DFT results

Crystal; Theory; Remark; Result
Ta/Mo(211) (single adatom); transition-state theory on r²SCAN+rVV10; "this method missed its lab check on barriers; the slab's magnetism may be an artefact"; "hopping rate per path in the second easiest direction at 25 °C 6.9e-36 s⁻¹; hopping rate per path in the second easiest direction at 100 °C 2.4e-26 s⁻¹; hopping rate per path in the second easiest direction at 250 °C 1.9e-15 s⁻¹; hopping rate per path in the second easiest direction at 400 °C 2e-09 s⁻¹"
a single Pt adatom on Ir(110); transition-state theory on PBEsol; the same calculation in r2SCAN+rVV10 missed its lab check on barriers; "hopping rate per path in the second easiest direction at 25 °C 2.3e-14 s⁻¹; hopping rate per path in the second easiest direction at 100 °C 3.5e-09 s⁻¹; hopping rate per path in the second easiest direction at 250 °C 0.0029 s⁻¹; hopping rate per path in the second easiest direction at 400 °C 5.6 s⁻¹"
Cl/Ag(110) (single adatom); transition-state theory on RPBE with r²SCAN+rVV10's prefactor; "the same calculation in r2SCAN+rVV10 missed its lab check on barriers; only a scale, as the barrier is under 3 kT"; hopping rate per path in the second easiest direction at 400 °C 1.4e+10 s⁻¹
F/Al(110) (single adatom); transition-state theory on PBEsol with r²SCAN+rVV10's prefactor; the same calculation in r2SCAN+rVV10 missed its lab check on barriers; "hopping rate per path in the second easiest direction at 25 °C 72000 s⁻¹; hopping rate per path in the second easiest direction at 100 °C 2.3e+06 s⁻¹; hopping rate per path in the second easiest direction at 250 °C 1.2e+08 s⁻¹; hopping rate per path in the second easiest direction at 400 °C 1e+09 s⁻¹"
a single Al adatom on Cu(110) under 3% of biaxial tension; transition-state theory on RPBE with r²SCAN+rVV10's prefactor; "not checked against measurements; the adatom is metastable, as it's lower once it enters or rearranges the surface"; "hopping rate per path in the second easiest direction at 25 °C 0.00028 s⁻¹; hopping rate per path in the second easiest direction at 100 °C 0.52 s⁻¹; hopping rate per path in the second easiest direction at 250 °C 2800 s⁻¹; hopping rate per path in the second easiest direction at 400 °C 330000 s⁻¹"
Ni/W(211) (single adatom); transition-state theory on PBEsol; "the same calculation in r2SCAN+rVV10 missed its lab check on barriers; the search for paths was incomplete"; "hopping rate per path in the second easiest direction at 25 °C 4.3e-10 s⁻¹; hopping rate per path in the second easiest direction at 100 °C 1e-05 s⁻¹; hopping rate per path in the second easiest direction at 250 °C 0.99 s⁻¹; hopping rate per path in the second easiest direction at 400 °C 570 s⁻¹"
Y/Ru(10-10) (single adatom); transition-state theory on PBEsol; the same calculation in r2SCAN+rVV10 missed its lab check on barriers; "hopping rate per path in the second easiest direction at 25 °C 2e-08 s⁻¹; hopping rate per path in the second easiest direction at 100 °C 0.00018 s⁻¹; hopping rate per path in the second easiest direction at 250 °C 6.0 s⁻¹; hopping rate per path in the second easiest direction at 400 °C 1900 s⁻¹"
adsorbed Os monomer on clean NiSi(010) (Miller indices referred to the Pnma cell with shortest edge b); transition-state theory on r²SCAN+rVV10; "this method missed its lab check on barriers; probably depends on the cell's size; the thin slab distorts; the surface is metastable, as it has a lower form"; "hopping rate per path in the second easiest direction at 25 °C 1.1e-29 s⁻¹; hopping rate per path in the second easiest direction at 100 °C 2.6e-21 s⁻¹; hopping rate per path in the second easiest direction at 250 °C 9.1e-12 s⁻¹; hopping rate per path in the second easiest direction at 400 °C 1.8e-06 s⁻¹"
Bi adatom on bare GaN(10-10); transition-state theory on HSE06//r²SCAN+rVV10 with r²SCAN+rVV10's prefactor; "the same calculation in r2SCAN+rVV10 missed its lab check on barriers; assumes that the spin changes freely along the path"; "hopping rate per path in the second easiest direction at 25 °C 1.4e-12 s⁻¹; hopping rate per path in the second easiest direction at 100 °C 1.4e-07 s⁻¹; hopping rate per path in the second easiest direction at 250 °C 0.071 s⁻¹; hopping rate per path in the second easiest direction at 400 °C 100 s⁻¹"
S adatom on bare InAs(110); transition-state theory on PBEsol with r²SCAN+rVV10's prefactor; the same calculation in r2SCAN+rVV10 missed its lab check on barriers; "hopping rate per path in the second easiest direction at 25 °C 0.0027 s⁻¹; hopping rate per path in the second easiest direction at 100 °C 3.3 s⁻¹; hopping rate per path in the second easiest direction at 250 °C 11000 s⁻¹; hopping rate per path in the second easiest direction at 400 °C 970000 s⁻¹"
Mg adatom on bare InP(110); transition-state theory on PBEsol with r²SCAN+rVV10's prefactor; "the same calculation in r2SCAN+rVV10 missed its lab check on barriers; the adatom is metastable, as it's lower once it enters or rearranges the surface"; "hopping rate per path in the second easiest direction at 25 °C 1.4e-07 s⁻¹; hopping rate per path in the second easiest direction at 100 °C 0.0013 s⁻¹; hopping rate per path in the second easiest direction at 250 °C 41 s⁻¹; hopping rate per path in the second easiest direction at 400 °C 13000 s⁻¹"
F adatom on bare RuAl(110); transition-state theory on rev-vdW-DF2; the same calculation in r2SCAN+rVV10 missed its lab check on barriers; "hopping rate per path in the second easiest direction at 25 °C 13 s⁻¹; hopping rate per path in the second easiest direction at 100 °C 2300 s⁻¹; hopping rate per path in the second easiest direction at 250 °C 850000 s⁻¹; hopping rate per path in the second easiest direction at 400 °C 2.2e+07 s⁻¹"
Cu adatom on bare GaAs(110); transition-state theory on HSE06//r²SCAN+rVV10 with r²SCAN+rVV10's prefactor; "the same calculation in r2SCAN+rVV10 missed its lab check on barriers; the adatom is metastable, as it's lower once it enters or rearranges the surface; the program warned about an electronic state; the prefactor is assumed, and may be tenfold off"; "hopping rate per path in the second easiest direction at 25 °C 3400 s⁻¹; hopping rate per path in the second easiest direction at 100 °C 200000 s⁻¹; hopping rate per path in the second easiest direction at 250 °C 2.1e+07 s⁻¹; hopping rate per path in the second easiest direction at 400 °C 2.8e+08 s⁻¹"